DFT results

We ran hybrid DFT (HSE06) on a complex of La substituting for Zr and Al substituting for Zr (La_Zr–Al_Zr) in ordered Hf0.5Zr0.5O2 (Pc) (polar orthorhombic phase, Hf and Zr in alternate (001) planes, charge -1, spin 1/2, about C1 symmetry, nucleus: La with 8 O at 2.31 to 2.90 Å, part of the defect, 4.48 Å from the atom with the most spin) (remark: this charge is never the stable one; the isotropic part lacks core polarization) and found that its principal ¹³⁹La hyperfine coupling of smallest magnitude is 48.1 MHz, its middle eigenvalue of the ¹³⁹La hyperfine interaction tensor (ordered by absolute value) is 48.7 MHz and its lanthanum-139 principal hyperfine constant A_zz (largest in magnitude) is 119 MHz. When SiH2CH3(ads) → CH3(ads) + SiH2(ads) on NiSi(010) (Ni–Si termination, axis order b < a < c) is calculated with harmonic transition-state theory on r2SCAN+rVV10//rev-vdW-DF2 (remark: the same calculation in rev-vdW-DF2 missed its lab check on barriers), the log10(k_rev/s⁻¹) at 300 °C, per site at unit coverages is 0.7. We ran ωB97M-V/SMD//B3LYP-D4 with no outer waters on [V(C6H5O7)(H2O)3] in water (octahedral, triplet, ligand bound by 1 alcohol O and 2 carboxyl O, protonated at carboxyl O; ligand, in any protonation state: citrate) and found that its IAO-derived charge on the vanadium atom is 1.45 e, its intrinsic atomic orbital charge on the citrate ligand is -1.97 e, its average IAO charge per water ligand is 0.17 e, its most positive H atomic charge (IAO) is 0.448 e and its net spin population (α − β) on V is 1.98. We ran rev-vdW-DF2 on an ordered monolayer of the amine C6H7N (R-NH2 → RNH2*, R = phenyl) on bare Pt(111) (remark: this kind of calculation missed its lab check; at one density or more, not every molecule is bonded to the surface) and found that its surface coverage that minimizes the energy per molecule (out of 3.75, 4.28 and 5) is 3.75 molecules/nm². We ran hybrid DFT (HSE06) on an N DB with two Si back bonds and one Ga back bond near the Si3N4/Al0.25Ga0.75N interfaces on the polar faces (1.3 Å into the amorphous Si3N4 from interface 1, the metal face, (0001), of Al0.25Ga0.75N against Si3N4) (remark: one site in one model; the carrier is trapped on other atoms nearby; involves a charge at which the stack's own anions bond to each other; this method missed its lab check) and found that its defect transition level (+1/0) above E_V of Al0.25Ga0.75N is 1.20 eV, its thermodynamic transition level (+1/0), energy below the conduction band edge of Al0.25Ga0.75N is 2.52 eV, its (+1/0) charge transition level above the a-Si3N4 VBM is 0.52 eV and its E_C − E_t (+1/0, a-Si3N4) is 3.92 eV. We ran r2SCAN-D4//ωB97X-D3(BJ) on the gas-phase formation of SiCl(CH3)(NH2)2 and CH4 from SiCl(CH3)2(NH2) and NH3 by protonolysis (remark: the same calculation in ωB97M-V missed its lab check on activation energies) and found that its Δ‡H at 298 K (singlet PES, referenced to separated reactants) is 156.6 kJ mol⁻¹. When a complex of Sn substituting for Hf and Sc substituting for Hf (Sn_Hf–Sc_Hf) in monoclinic hafnium oxide (P21/c) (charge 0, spin 1/2, about C1 symmetry, nucleus: Sc with 7 O at 2.05 to 2.34 Å, part of the defect, 2.19 Å from the atom with the most spin) is calculated with hybrid DFT (HSE06) (remark: transition-metal guests' couplings missed their lab check), the ⁴⁵Sc hyperfine tensor eigenvalue closest to zero is -11.7 MHz, the intermediate-magnitude principal value of the ⁴⁵Sc hyperfine tensor is -12.1 MHz, the eigenvalue of the hyperfine matrix A(⁴⁵Sc) with the largest absolute value is -12.8 MHz and the ⁴⁵Sc hyperfine A_iso (core-polarization term) is 1.34 MHz. When zinc blende AlN with C on 4.17% of the anion sites and O on 4.17% of the anion sites (stress-free, Al48C2N44O2 cell) is calculated with DFT (r2SCAN) (remark: not checked against measurements), the cell length a is 4.379 angstrom.